Calculations on the (110) ordered Ge₀.₅Si₀.₅O₂ surface in No. 20 (10.2-Å-thick slab) with DFT-PBE yield a calculated VBM–CBM gap of 3.98 eV.

With Stillinger-Weber (force field), we obtain for Cd3Zn5S8 in Pm a Hill-averaged shear modulus G_H of 35.87 GPa, a VRH-averaged elastic modulus E of 93.72 GPa, an ω_max(Γ) of the simulation cell of 463.2 cm-1, a polycrystalline Poisson's ratio ν (Hill average) of 0.306, a longitudinal wave velocity of the polycrystalline aggregate of 5.389 km/s and a polycrystalline transverse sound velocity of 2.847 km/s.

Calculations on an ultrathin sheet of AlCl₃ (aluminium chloride) in No. 12 (3 layers thick) with DFT (LDA) yield a valence band maximum below the vacuum level of 7.61 eV.

With PET-OMat-S+D3(BJ) (machine-learned potential), we obtain for a neutral Hf interstitial in spinel hafnium(IV) nitride (28-atom host supercell, N-rich regime) a defect formation enthalpy ΔH_f of 7.99 eV.

Calculations on Ga3Al3N4P2 in Cm with PBE+D3(BJ) yield a ΔH_f of -0.66 eV per atom.

Calculations on a (110)-oriented film of LaCd (~11 Å thick) with DFT (LDA) yield a D(E) averaged from about 0.2 eV below to about 0.2 eV above E_F of 1.166 states/eV per atom.

With DFT-PBE, we obtain for the (112̄0) surface plane of TiAl (titanium aluminide) in No. 187 (8.5-Å-thick slab) (remark: doubtful: it includes the strain energy of another functional's geometry) a specific surface energy of 1.49 J m-2.

Calculations on Ni2GeSi in Pmc21 with SevenNet-l3i5 (machine-learned potential) yield a wavenumber of the lowest-lying optical phonon at the Brillouin zone centre (negative if imaginary) of 114.9 cm-1.

Calculations on a (110)-oriented film of Fe₃Ni₂ (parent-cubic {321} orientation, with a thickness of about 8 Å) with DFT-PBE yield a magnetization M of 1.90 μB per atom.

Calculations on Be10ZnCdO12 in P1 with DFT-PBE yield a mixing energy relative to Be₅ZnO₆ and Be₅CdO₆ in the Cm structure of 7.172 meV/atom.

With PET-OMAD-S (machine-learned potential), we obtain for ScIn₂Al₃N₆ in No. 157 an atomic volume of 12.7 Å³/atom.

With DFT-PBEsol, we obtain for a neutral Te vacancy in LiSbTe₂ in No. 164 (36-atom host supercell, chemical potentials taken from the elemental phases) (remark: doubtful) a defect formation enthalpy ΔH_f of 1.62 eV.